{"formula": "interstitial H in a non-crystalline In-Al-Zn mixed oxide (In:Al:Zn = 3:1:2 by moles of metal)", "case": "mean over samples, Fermi level at the conduction band minimum, against ½H2", "xc": "HISS", "remark": "a learned potential made the glass; not checked against measurements", "defect formation energy at the lowest-energy site, q = +1 [eV]": -0.82, "E_form at the most stable site (q = -1, hydride only for q = -1) [eV]": 0.32}
{"formula": "interstitial H in amorphous In-Ga-Zn oxide (In:Ga:Zn = 2:1:1)", "case": "171-atom sample no. 3, Fermi level at the conduction band minimum, against ½H2", "xc": "HSE06 hybrid DFT", "remark": "a learned potential made the glass; not checked against measurements", "minimum E_form over sites (q = -1, hydroxyl next to 2 trapped electrons) [eV]": 0.35}
{"formula": "a-In-Ge-O (In:Ge = 5:1) containing an H_i defect", "case": "mean over samples, Fermi level at the conduction band minimum, against ½H2", "xc": "DD-PBE0", "remark": "a learned potential made the glass; not checked against measurements", "defect formation energy at the lowest-energy site, q = +1 [eV]": -1.08, "E_form at the most stable site (q = -1, hydride only for q = -1) [eV]": 0.69}
{"formula": "a-In-Si-O (In:Si = 5:1) containing an H_i defect", "case": "155-atom sample no. 2, Fermi level at the conduction band minimum, against ½H2", "xc": "DD-PBE0", "remark": "a learned potential made the glass; not checked against measurements", "defect formation energy at the lowest-energy site, q = +1 [eV]": -1.13, "E_form at the most stable site (q = -1, hydride only for q = -1) [eV]": 0.08}
{"formula": "interstitial H in a non-crystalline In-Ga-Zn mixed oxide (In:Ga:Zn = 2:2:1 by moles of metal)", "case": "168-atom sample no. 4, Fermi level at the conduction band minimum, against ½H2", "xc": "HSE06 (relaxed in HSE06)", "remark": "a learned potential made the glass; not checked against measurements", "E_form at the most stable site (q = -1, hydride only for q = -1) [eV]": 0.33}
{"formula": "interstitial H in amorphous In2O3 (in cells of 150 atoms)", "case": "150-atom sample no. 4, Fermi level at the conduction band minimum, against ½H2", "xc": "HISS", "remark": "a learned potential made the glass; not checked against measurements", "defect formation energy at the lowest-energy site, q = +1 [eV]": -1.53, "E_form at the most stable site (q = -1, hydride only for q = -1) [eV]": 0.93}